First-principles data

crystal	space group	theory	remark	CBM effective mass [mₑ]
Cd3Al3Sb3S2O	Cm	HISS	doubtful: the gap is so narrow that the bands may be inverted	0.16
Ba2RhTaO6	Fm-3m	LDA	doubtful	0.42
InAl3AsSb3	Amm2	MGGAC	-	0.16
GaBP2	Pmc21	r²SCAN	-	0.31
CdSnBr6	R-3	PBEsol	-	0.28
BaPb2SnTe4	P4/mmm	PBEsol	-	0.13
KCuGaBO4	I-4	r2SCAN+D4	-	0.39
HfZrTaNb5S12	P1	r²SCAN	-	0.52
Hf2ZrSe5S	Cm	vdW-DF2	-	0.50
B2Al4P5As	P3m1	mTASK	-	0.21
BaSrPb2Sb2O	Imm2	v2-sregTM	-	0.24
Na2TeO4	I-42m	PBEsol	-	0.66
CuAg3Si2Se6	P1	PBEsol	-	0.09
LiSc2O3H	Immm	r²SCAN	-	0.79
Mg3HgS4	P-43m	PBEsol+D3(BJ)	-	0.20
NaSr2LaTe4	P2/m	PBEsol+D3	-	0.35